Calculated properties

Calculations on trigonal ordered WS0.5SeTe0.5 in P3m1 (9% unlike-species pairs, P3m1 ordering) with SevenNet-l3i5+D3(BJ) (machine-learned potential) (remark: doubtful: a label or description may not fit the structure that was computed) yield an energy measured from that of the P3m1 ordering with an unlike-pair fraction of 22% of -1.718 meV atom⁻¹. With revPBE+D3(BJ), we obtain for Al3InN2As2 in P3m1 (P3m1 order with 6% unlike pairs) (remark: doubtful: it includes the strain energy of another functional's geometry) an energy measured from that of the P3m1 ordering with an unlike-pair fraction of 22% of 44.85 meV atom⁻¹. With PET-OMAD-S (machine-learned potential), we obtain for Mo2STe3 in P3m1 (P3m1 order with 18% unlike pairs) (remark: doubtful: it includes the strain energy of another functional's geometry) an energy measured from that of the P3m1 ordering with an unlike-pair fraction of 22% of -0.873 meV atom⁻¹.